First-principles data

Hf substituting for Zr in Ba2ZrTiO6 in Fm-3m (1 in 4) was studied in LDA (remark: doubtful: it includes the strain energy of another functional's geometry), where its substitution energy equals -0.42 eV.